crystal & space group & method & remark & top zone-centre optical mode [1/cm] \\
\hline
tetragonal Pb₂HfSe₄ & I4/mmm, No. 139 & MACE-MPA-0 (machine-learned potential) & without LO-TO splitting & 209 \\